Simulation summary

[a mean-field microkinetic model on optB88-vdW//rev-vdW-DF2 (worse than guessing on published processes)] thermal ALD of CuAl2 on Al/Cu-terminated θ-CuAl2(101) from [Cu(Me-amd)]2, then AlH3(N(CH3)3), doses: 10 Pa for 2 s then 100 Pa for 10 s, with 5 s purges, Me-amd: N,N'-dimethylacetamidinate (remark: this model missed its lab check; growth from the precursor alone may be false; the precursor already loosens a ligand as it lands; the model has no sink for the precursor's carbon, so any that stays limits growth; saturation is unsure, as dense layers rebuild the surface; the cycles deposit an excess of the co-reactant's metal, off the film's composition, with solid AlN favoured; the co-reactant alone keeps depositing its own metal): net growth per cycle (GPC) of Al at 200 °C = 72000 atoms/nm², net growth per cycle (GPC) of Cu at 200 °C = 2.8 atoms/nm²
[a mean-field microkinetic model on RPBE//rev-vdW-DF2 (worse than guessing on published processes)] ABC-type thermal ALD of RhAl on Al/Rh-terminated RhAl(110) (A = [RhCl(CO)₂]2, B = AlCl₃, C = H₂), doses: 10 Pa for 2 s then 100 Pa for 10 s then 100 Pa for 10 s, with 5 s purges (remark: this model missed its lab check; growth from the precursor alone may be false; the model has no sink for the precursor's carbon, so any that stays limits growth; unlimited, CVD-like growth from an endless supply of gas, off the film's composition): net growth per cycle (GPC) of Al at 300 °C = 0.00 atoms/nm², net growth per cycle (GPC) of Rh at 300 °C = 13 atoms/nm²
[a mean-field microkinetic model on rev-vdW-DF2 (worse than guessing on published processes)] AB-type thermal ALD of RuAl on Al/Ru-terminated RuAl(110) (A = RuF₅, B = Al(CH₃CH(CH₂)CH₃)3), doses: 10 Pa for 2 s then 100 Pa for 10 s, with 5 s purges (remark: this model missed its lab check; no growth of RuAl, with solid AlF3 favoured; that may be false, as this functional puts deposition too far uphill): net growth per cycle (GPC) of Al at 100 °C = 0.00 atoms/nm², net growth per cycle (GPC) of Ru at 100 °C = 0.00 atoms/nm², net growth per cycle (GPC) of Al at 200 °C = 0.00 atoms/nm², net growth per cycle (GPC) of Ru at 200 °C = 0.00 atoms/nm², net growth per cycle (GPC) of Al at 300 °C = 0.00 atoms/nm², net growth per cycle (GPC) of Ru at 300 °C = 0.00 atoms/nm²
[a mean-field microkinetic model on r2SCAN+rVV10//rev-vdW-DF2 (worse than guessing on published processes)] thermal ALD cycle CoCl₂ → purge → Al(C₂H₅)₃ → purge for CoAl on the Al/Co-terminated (110) surface of CoAl, doses: 10 Pa for 2 s then 100 Pa for 10 s, with 5 s purges (remark: this model missed its lab check; growth may be false or begin too cold, as the functionals may put it too far downhill; growth from the precursor alone may be false; the slab's lower magnetic state isn't used; self-limited growth, with solid C favoured; the amount may depend on the film's assumed reach): net growth per cycle (GPC) of Al at 200 °C = 15 atoms/nm², net growth per cycle (GPC) of Co at 200 °C = 18 atoms/nm²
[a mean-field microkinetic model on rev-vdW-DF2 (worse than guessing on published processes)] thermal ALD of CuAl on Al/Cu-terminated η2-CuAl(001) (axes b < c < a) from [Cu(Me-amd)]2, then AlI3, then H2, doses: 10 Pa for 2 s then 100 Pa for 10 s then 100 Pa for 10 s, with 5 s purges, Me-amd: N,N'-dimethylacetamidinate (remark: this model missed its lab check; growth from the precursor alone may be false; the precursor already loosens a ligand as it lands; the model has no sink for the precursor's carbon, so any that stays limits growth; unlimited, CVD-like growth from an endless supply of gas, off the film's composition, with solid C favoured): net growth per cycle (GPC) of Al at 400 °C = 0.00 atoms/nm², net growth per cycle (GPC) of Cu at 400 °C = 110 atoms/nm²